Calculations on thermal ALD of Rh on Rh(211) using Rh(CH2CHCH2)3 and O3 (doses: 10 Pa for 2 s then 100 Pa for 10 s, with 5 s purges) with a mean-field microkinetic model on optB88-vdW//rev-vdW-DF2 (worse than guessing on published processes) (remark: this model missed its lab check; every site acts as a step edge in the model; the precursor already loosens a ligand as it lands; the model has no sink for the precursor's carbon, so any that stays limits growth; no sign that the precursor is stable; saturation is unsure, as dense layers rebuild the surface; the window has gaps) yield a highest temperature of the ALD window (scanned from 50 to 400 °C) of 400 °C.